Calculated properties

Mg3Hg4Se2Te5 (space group R3m) was studied in HSE, where its calculated band gap equals 0.54 eV. Al4SnC2Se (space group P-6m2) was studied in MN15-L, where its calculated band gap equals 0.00 eV. Cd3HgZnS5 (space group R3m) was studied in evGW0@r2SCAN, where its calculated band gap equals 1.52 eV. Al4Ti3O12 (space group R-3) was studied in HSE, where its calculated band gap equals 4.27 eV.